SrScSn (space group P4/nmm), (100) surface, 4.8 Å film
functional: WC
remark: doubtful: it includes the strain energy of another functional's geometry
E_surf: 0.84 J/m^2

LaAgPb (space group P63mc), (11-20) surface, 4.9 Å film
functional: PET-OMat-S (machine-learned potential)
E_surf: 0.77 J/m^2

LaRh2B2N(100) slab (space group I4/mmm, tetragonal), film thickness 9.7 Å
functional: r²SCAN
E_surf: 1.99 J/m^2

BaFe2Si2 (space group I4/mmm), (101) surface, 11.4 Å film
functional: HSE
remark: doubtful: it includes the strain energy of another functional's geometry
E_surf: -0.65 J/m^2

Zr2PtGe2(100) slab (space group P4/mbm, tetragonal), film thickness 13.1 Å
functional: HISS
remark: doubtful: it includes the strain energy of another functional's geometry
E_surf: 1.82 J/m^2

Ga3Al2P3Sb2 (space group R3m), (11-20) surface, 6.1 Å film
functional: GGA-PBEsol
E_surf: 0.68 J/m^2

RhCu4Zn5(110) slab (space group P4/mmm, tetragonal), film thickness 6.3 Å
functional: GGA-PBEsol
remark: doubtful: the cells may differ in a second way, such as a distortion that only some of them made, so their differences needn't come from the stated change
E_surf: 1.46 J/m^2

OsRuP4 (space group P2/m), (110) surface, 5.0 Å film
functional: SevenNet-0 (machine-learned potential)
E_surf: 0.57 J/m^2

Tb2BiO2 (space group I4/mmm), (100) surface, 5.8 Å film
functional: PET-OMat-S (machine-learned potential)
E_surf: 0.86 J/m^2

SrSbO2Cl(010) slab (space group P21/m, monoclinic), film thickness 8.3 Å
functional: SevenNet-0 (machine-learned potential)
E_surf: 0.35 J/m^2

Sr4Ca3(101) slab (space group I4/mmm, tetragonal), film thickness 9.1 Å
functional: GGA-PBEsol
E_surf: 0.47 J/m^2

Ba2ZnSn(010) slab (space group P21/m, monoclinic), film thickness 9.6 Å
functional: PET-OMat-S (machine-learned potential)
E_surf: 0.44 J/m^2

epsilon-dititanium nitride(101) slab, film thickness 7.7 Å
functional: N12
remark: doubtful: it includes the strain energy of another functional's geometry
E_surf: 2.74 J/m^2

BaLaBi (space group I4/mmm), (100) surface, 9.9 Å film
functional: r²SCAN+D4+SOC
remark: doubtful: it includes the strain energy of another functional's geometry
E_surf: 0.64 J/m^2

Mn2ZrWO8(100) slab (space group Cmmm, orthorhombic), film thickness 9.7 Å
functional: GGA-PBEsol
remark: not the ground state
E_surf: 1.22 J/m^2

ordered K0.5Na0.5CdSb(11-20) slab (space group P-3m1, trigonal), film thickness 9.6 Å
functional: OFR2
remark: doubtful: it includes the strain energy of another functional's geometry
E_surf: 0.33 J/m^2

Ag5In2Sn2 (space group P-1), (010) surface, 10.2 Å film
functional: GGA-PBEsol
E_surf: 0.65 J/m^2

Pt3Cu2In(010) slab (space group Cmmm, orthorhombic), film thickness 12.1 Å
functional: PET-OMat-S (machine-learned potential)
E_surf: 1.27 J/m^2

La2CoPtGe4(110) slab (space group Amm2, orthorhombic), film thickness 6.1 Å
functional: GGA-PBEsol
E_surf: 1.27 J/m^2

LaZn2In (space group Pmma), (001) surface, 15.3 Å film
functional: LDA
remark: doubtful: it includes the strain energy of another functional's geometry
E_surf: 0.78 J/m^2

In2GaTe3(100) slab (space group C2/m, monoclinic), film thickness 6.4 Å
functional: MACE-MPA-0 (machine-learned potential)
E_surf: 0.26 J/m^2

Ba4Sr3Ca2 (space group C2/m), (010) surface, 13.3 Å film
functional: optB88-vdW
remark: doubtful: it includes the strain energy of another functional's geometry
E_surf: 0.40 J/m^2

TaNb2Si6(001) slab (space group C222, orthorhombic), film thickness 13.1 Å
functional: r²SCAN
E_surf: 2.37 J/m^2

Ag2CuAl2(11-20) slab (space group R3m, rhombohedral), film thickness 5.7 Å
functional: EAM (force field)
E_surf: 1.18 J/m^2

Cs3RbK2Sb2 (space group P3m1), (11-20) surface, 6.1 Å film
functional: PET-MAD-S 1.6+D3(BJ) (machine-learned potential)
E_surf: 0.24 J/m^2

SrAu2ZnGa(100) slab (space group I-4m2, tetragonal), film thickness 10.7 Å
functional: HSE
remark: doubtful: it includes the strain energy of another functional's geometry
E_surf: 0.86 J/m^2

PdPtGe(100) slab (space group I-4m2, tetragonal), film thickness 9.9 Å
functional: LDA
remark: doubtful: it includes the strain energy of another functional's geometry
E_surf: 1.56 J/m^2

WIrRh(010) slab (space group P21/m, monoclinic), film thickness 6.5 Å
functional: mBEEF
remark: doubtful: it includes the strain energy of another functional's geometry
E_surf: 2.72 J/m^2

Ga-III (space group I4/mmm), (110) surface, 6.0 Å film
functional: PBEsol+D3
remark: doubtful: it includes the strain energy of another functional's geometry
E_surf: 0.92 J/m^2
experimental value: Ga (Cmce): mean surface energy 0.77 J/m² (293 K)

CaGe3(101) slab (space group I4/mmm, tetragonal), film thickness 12.6 Å
functional: PET-MAD-S 1.6 (machine-learned potential)
E_surf: 0.63 J/m^2

Au3CuIn(001) slab (space group P21/c, monoclinic), film thickness 4.2 Å
functional: r²SCAN+SOC
remark: doubtful: it includes the strain energy of another functional's geometry
E_surf: 0.89 J/m^2

Cu2RhSe4(001) slab (space group P2/m, monoclinic), film thickness 5.7 Å
functional: PET-OMat-S (machine-learned potential)
E_surf: 0.44 J/m^2